With r2SCAN+U, we obtain for monoclinic calcium cerium molybdenum oxide Ca₂CeMoO₆ in No. 14 a mean net atomic charge of Ca from Bader analysis of 1.60 e, a mean net atomic charge of Ce from Bader analysis of 2.32 e, a mean net atomic charge of Mo from Bader analysis of 2.37 e and a mean net atomic charge of O from Bader analysis of -1.31 e.

With r2SCAN+rVV10, we obtain for monoclinic SiHTe in No. 12 a mean net atomic charge of Si from Bader analysis of 1.23 e, a mean net atomic charge of H from Bader analysis of -0.65 e and a mean net atomic charge of Te from Bader analysis of -0.58 e.

With r2SCAN, we obtain for orthorhombic Zr₃RhPt₂Zn₂Al in No. 38 a mean net atomic charge of Zr from Bader analysis of 1.72 e, a mean net atomic charge of Rh from Bader analysis of -1.99 e, a mean net atomic charge of Pt from Bader analysis of -2.28 e, a mean net atomic charge of Zn from Bader analysis of -0.08 e and a mean net atomic charge of Al from Bader analysis of 1.57 e.

With r2SCAN, we obtain for hexagonal ordered Mg₀.₅Zn₁.₅Pt in No. 191 a mean net atomic charge of Mg from Bader analysis of 1.61 e, a mean net atomic charge of Pt from Bader analysis of -1.33 e and a mean net atomic charge of Zn from Bader analysis of 0.35 e.

Calculations on monoclinic La₆P₅S in No. 12 with r2SCAN+rVV10 yield a mean net atomic charge of La from Bader analysis of 1.70 e, a mean net atomic charge of P from Bader analysis of -1.75 e and a mean net atomic charge of S from Bader analysis of -1.43 e.

With r2SCAN, we obtain for orthorhombic intermetallic Ni₃Ir₃Ga₂ in No. 47 a mean net atomic charge of Ni from Bader analysis of 0.19 e, a mean net atomic charge of Ir from Bader analysis of -0.71 e and a mean net atomic charge of Ga from Bader analysis of 0.78 e.

Calculations on monoclinic thallium cadmium manganese chloride TlCdMnCl₅ in No. 15 with r2SCAN+U+rVV10 yield a mean net atomic charge of Tl from Bader analysis of 0.78 e, a mean net atomic charge of Cd from Bader analysis of 1.24 e, a mean net atomic charge of Mn from Bader analysis of 1.42 e and a mean net atomic charge of Cl from Bader analysis of -0.69 e.

With r2SCAN, we obtain for TlAgV2O6 in C2/c a mean net atomic charge of Tl from Bader analysis of 0.85 e, a mean net atomic charge of Ag from Bader analysis of 0.81 e, a mean net atomic charge of V from Bader analysis of 2.24 e and a mean net atomic charge of O from Bader analysis of -1.02 e.

With r2SCAN, we obtain for tetragonal intermetallic Zr₂FeAu in No. 123 a mean net atomic charge of Zr from Bader analysis of 1.36 e, a mean net atomic charge of Fe from Bader analysis of -1.20 e and a mean net atomic charge of Au from Bader analysis of -1.52 e.

With r2SCAN+rVV10, we obtain for Cs2AgInAt6 in Fm-3m a mean net atomic charge of Cs from Bader analysis of 0.84 e, a mean net atomic charge of Ag from Bader analysis of 0.30 e, a mean net atomic charge of In from Bader analysis of 0.95 e and a mean net atomic charge of At from Bader analysis of -0.49 e.

With r2SCAN, we obtain for orthorhombic LaRu₂PN in No. 63 a mean net atomic charge of La from Bader analysis of 1.67 e, a mean net atomic charge of Ru from Bader analysis of 0.12 e, a mean net atomic charge of P from Bader analysis of -0.55 e and a mean net atomic charge of N from Bader analysis of -1.36 e.

With r2SCAN+U, we obtain for LiCuMnCl4 in Imma a mean net atomic charge of Li from Bader analysis of 0.91 e, a mean net atomic charge of Cu from Bader analysis of 0.68 e, a mean net atomic charge of Mn from Bader analysis of 1.45 e and a mean net atomic charge of Cl from Bader analysis of -0.76 e.

Calculations on Zn6VO4(PO4)3 in P1 with r2SCAN yield a mean net atomic charge of Zn from Bader analysis of 1.41 e, a mean net atomic charge of V from Bader analysis of 2.28 e, a mean net atomic charge of P from Bader analysis of 3.88 e and a mean net atomic charge of O from Bader analysis of -1.40 e.

Calculations on monoclinic KAg₃Po₂ in No. 12 with r2SCAN+rVV10 yield a mean net atomic charge of K from Bader analysis of 0.79 e, a mean net atomic charge of Ag from Bader analysis of 0.07 e and a mean net atomic charge of Po from Bader analysis of -0.50 e.

Calculations on tetragonal intermetallic Y₂ZrPd₅Al₂ in No. 127 with r2SCAN yield a mean net atomic charge of Y from Bader analysis of 1.72 e, a mean net atomic charge of Zr from Bader analysis of 1.72 e, a mean net atomic charge of Pd from Bader analysis of -1.60 e and a mean net atomic charge of Al from Bader analysis of 1.43 e.

Calculations on triclinic C₂₆H₂₂N₆S₈ in No. 2 with r2SCAN+rVV10 yield a mean net atomic charge of C from Bader analysis of 0.16 e, a mean net atomic charge of H from Bader analysis of 0.06 e, a mean net atomic charge of N from Bader analysis of -1.28 e and a mean net atomic charge of S from Bader analysis of 0.28 e.

Calculations on monoclinic zirconium iridium germanide Zr₂IrGe in No. 11 with r2SCAN yield a mean net atomic charge of Zr from Bader analysis of 1.65 e, a mean net atomic charge of Ir from Bader analysis of -2.15 e and a mean net atomic charge of Ge from Bader analysis of -1.14 e.

Calculations on monoclinic RbGd(SeO₄)₂ in No. 12 with r2SCAN yield a mean net atomic charge of Rb from Bader analysis of 0.92 e, a mean net atomic charge of Gd from Bader analysis of 2.31 e, a mean net atomic charge of Se from Bader analysis of 3.01 e and a mean net atomic charge of O from Bader analysis of -1.16 e.

With r2SCAN, we obtain for TiFeRuSi in F-43m a mean net atomic charge of Ti from Bader analysis of 1.41 e, a mean net atomic charge of Fe from Bader analysis of -0.33 e, a mean net atomic charge of Ru from Bader analysis of -1.17 e and a mean net atomic charge of Si from Bader analysis of 0.09 e.

With r2SCAN, we obtain for parakeldyshite (Na₂ZrSi₂O₇) a mean net atomic charge of Na from Bader analysis of 0.89 e, a mean net atomic charge of Zr from Bader analysis of 2.78 e, a mean net atomic charge of Si from Bader analysis of 3.32 e and a mean net atomic charge of O from Bader analysis of -1.60 e.

Calculations on orthorhombic barium copper arsenide BaCuAs₂ in No. 63 with r2SCAN yield a mean net atomic charge of Ba from Bader analysis of 1.31 e, a mean net atomic charge of Cu from Bader analysis of 0.12 e and a mean net atomic charge of As from Bader analysis of -0.71 e.

Calculations on tetragonal intermetallic ScMg₈ in No. 139 with r2SCAN yield a mean net atomic charge of Sc from Bader analysis of 0.82 e and a mean net atomic charge of Mg from Bader analysis of -0.10 e.

Calculations on monoclinic Rb₃Nb₂AsSe₁₁ in No. 9 with r2SCAN+rVV10 yield a mean net atomic charge of Rb from Bader analysis of 0.82 e, a mean net atomic charge of Nb from Bader analysis of 1.73 e, a mean net atomic charge of As from Bader analysis of 0.44 e and a mean net atomic charge of Se from Bader analysis of -0.58 e.

Calculations on triclinic C₁₅H₁₂BrNO₂S in No. 2 with r2SCAN+rVV10 yield a mean net atomic charge of C from Bader analysis of 0.19 e, a mean net atomic charge of H from Bader analysis of 0.05 e, a mean net atomic charge of O from Bader analysis of -1.18 e, a mean net atomic charge of N from Bader analysis of -1.31 e, a mean net atomic charge of S from Bader analysis of 0.25 e and a mean net atomic charge of Br from Bader analysis of -0.10 e.